Computed values

With r²SCAN, we obtain for Ga2NP (#156) (+2.4% biaxial strain in the (10-10) plane) (remark: doubtful) an electron-phonon coupling constant λ of 0.127 and an electron mean free path at 300 K of 34.82 nm.
With PBEsol, we obtain for RuIr2 (Cmcm) (on the lattice of RuCu2) an electron-phonon coupling constant λ of 0.399 and an electron mean free path at 300 K of 8.918 nm.
Calculations on Ta2NbIr (Ama2) with r²SCAN yield an electron-phonon coupling constant λ of 0.262 and an electron mean free path at 300 K of 9.145 nm.
Calculations on IrAl7 (#65) with r²SCAN yield an electron-phonon coupling constant λ of 0.477 and an electron mean free path at 300 K of 8.982 nm.
With r²SCAN, we obtain for SnCoGe (#216) an electron-phonon coupling constant λ of 0.498 and an electron mean free path at 300 K of 5.767 nm.
Calculations on Cu6InSn (#225) with r²SCAN yield an electron-phonon coupling constant λ of 0.309 and an electron mean free path at 300 K of 15.01 nm.
Calculations on LaCuGa2Al (#44) with r²SCAN yield an electron-phonon coupling constant λ of 0.295 and an electron mean free path at 300 K of 12.40 nm.
Calculations on TaVCN (#44) with r²SCAN yield an electron-phonon coupling constant λ of 0.982 and an electron mean free path at 300 K of 1.651 nm.
Calculations on TaHfMo2P4 (#25) with r²SCAN yield an electron-phonon coupling constant λ of 0.280 and an electron mean free path at 300 K of 7.750 nm.
Calculations on Ba2PtZn (#38) with r²SCAN yield an electron-phonon coupling constant λ of 0.424 and an electron mean free path at 300 K of 4.421 nm.
Calculations on CaZn2Ge2 (#12) with r²SCAN (remark: doubtful) yield an electron-phonon coupling constant λ of 0.178 and an electron mean free path at 300 K of 15.34 nm.
Calculations on Heusler Rh2CuSn (Fm-3m) with r²SCAN yield an electron-phonon coupling constant λ of 0.104 and an electron mean free path at 300 K of 33.69 nm.
Calculations on Zr2AlSi2 (#71) with r²SCAN yield an electron-phonon coupling constant λ of 0.377 and an electron mean free path at 300 K of 7.593 nm.
With r²SCAN, we obtain for TaIr (Pnma) an electron-phonon coupling constant λ of 0.394 and an electron mean free path at 300 K of 4.869 nm.
With r²SCAN, we obtain for SrCuZn2In (#44) (on the lattice of SrAgZn2In) an electron-phonon coupling constant λ of 0.620 and an electron mean free path at 300 K of 5.920 nm.
Calculations on PdNi3Si4 (#38) (+2% biaxial strain in the (100) plane, other dimensions held) with PBEsol yield an electron-phonon coupling constant λ of 0.284 and an electron mean free path at 300 K of 10.84 nm.
Calculations on Ru2Rh (#15) with r²SCAN yield an electron-phonon coupling constant λ of 0.423 and an electron mean free path at 300 K of 7.158 nm.
Calculations on Zr3Mo (#65) (on the lattice of Ta3Mo) with PBEsol yield an electron-phonon coupling constant λ of 1.003 and an electron mean free path at 300 K of 2.359 nm.
Calculations on Ti2Mo (#12) with PBEsol yield an electron-phonon coupling constant λ of 1.077 and an electron mean free path at 300 K of 1.781 nm.
With r²SCAN, we obtain for LaYPtRh (Amm2) an electron-phonon coupling constant λ of 0.311 and an electron mean free path at 300 K of 8.408 nm.
Calculations on Al5Sn (#65) (on the lattice of Al5Ge) with r²SCAN yield an electron-phonon coupling constant λ of 0.459 and an electron mean free path at 300 K of 17.88 nm.
With r²SCAN, we obtain for TiAlTa2C4 (#10) an electron-phonon coupling constant λ of 0.469 and an electron mean free path at 300 K of 7.581 nm.
Calculations on Ti3NbCN3 (Pmm2) (on the lattice of Ti3VCN3) with r²SCAN yield an electron-phonon coupling constant λ of 0.678 and an electron mean free path at 300 K of 4.399 nm.
With r²SCAN, we obtain for TaRuIrRh (Pmmm) (on the lattice of TaRuIrCo) an electron-phonon coupling constant λ of 0.306 and an electron mean free path at 300 K of 12.25 nm.
With r²SCAN, we obtain for CoNi3Si8 (#221) (-1.5% uniaxial strain along [110]) an electron-phonon coupling constant λ of 0.157 and an electron mean free path at 300 K of 30.92 nm.
With r²SCAN, we obtain for CoAlSi (F-43m) an electron-phonon coupling constant λ of 0.737 and an electron mean free path at 300 K of 4.577 nm.
With r²SCAN, we obtain for Ti3Mo5 (#69) an electron-phonon coupling constant λ of 0.722 and an electron mean free path at 300 K of 4.143 nm.
Calculations on NiCu2Al3 (#65) (on the lattice of PtCu2Al3) with PBEsol yield an electron-phonon coupling constant λ of 0.399 and an electron mean free path at 300 K of 14.63 nm.
With PBEsol, we obtain for HfZrMo4 (#216) an electron-phonon coupling constant λ of 0.286 and an electron mean free path at 300 K of 10.03 nm.
Calculations on LaCuAl (#44) with r²SCAN yield an electron-phonon coupling constant λ of 0.477 and an electron mean free path at 300 K of 3.414 nm.
With r²SCAN, we obtain for NbIr3 (#221) an electron-phonon coupling constant λ of 0.226 and an electron mean free path at 300 K of 20.07 nm.
With PBEsol, we obtain for TiTaSi2 (#71) (remark: doubtful) an electron-phonon coupling constant λ of 0.712.